First-principles data

Q: What does GFN1-xTB (tight binding) give for Al3BP3As (Pmm2)?
A: The mean atomic volume is 18.9 Å^3/atom.